First-principles data

* Mg$_{3}$Pt$_{3}$In$_{2}$ in P6$_{3}$/mcm: r²SCAN interband ε2 (0.5 eV) 131, interband ε2 (0.75 eV) 72, interband ε2 (1 eV) 44, interband ε2 (1.25 eV) 36, interband ε2 (1.5 eV) 23, interband ε2 (2 eV) 11
* PtSc$_{7}$Br$_{12}$ in R-3: r2SCAN+rVV10 shifted to the HSE06 gap computed onset above band gap 0.10 eV, onset of direct absorption at 10 per μm 1.73 eV, efficiency of an ideal solar cell 0.5 μm thick by direct absorption 26.5 %
* Mg$_{2}$FePd$_{9}$ in P4/mmm: r²SCAN magnetisation 0.31 T, spin polarisation at Fermi level -30 %
* Ca$_{2}$CdNpO$_{6}$ in R3: r2SCAN+U field gradient Vzz (Cd) 2.54 ×10²¹ V/m², field gradient's asymmetry (Cd) 0.00
* Ca2Cu3AuGe4 in P-4m2: r²SCAN field gradient Vzz (Ca) 0.88 ×10²¹ V/m², field gradient's asymmetry (Ca) 0.16, quadrupole coupling size (Ca) 0.869 MHz, highest NQR line (Ca) 0.186 MHz
* LaIr$_{2}$Ga$_{9}$ in P6/mmm: r²SCAN hydrostatic bulk modulus 93.1 GPa
* Ca$_{3}$LaMg$_{8}$ in R3m: r²SCAN interband ε2 (0.5 eV) 111, interband ε2 (0.75 eV) 69, interband ε2 (1 eV) 51, interband ε2 (1.25 eV) 27, interband ε2 (1.5 eV) 15, interband ε2 (2 eV) 7.8
* Ba2Ag4GeBi3 in P-4m2: r2SCAN+rVV10 interband ε2 (0.5 eV) 52, interband ε2 (0.75 eV) 25, interband ε2 (1 eV) 17, interband ε2 (1.25 eV) 12, interband ε2 (1.5 eV) 7.0, interband ε2 (2 eV) 11